Calculated properties

Formula, Symmetry, Method, Reuss bulk modulus at 300 K by PBEsol [GPa]
monoclinic Y4Cr2NbSbO14, "C2, monoclinic", "PBEsol, Reuss's bound at 300 K", 170.6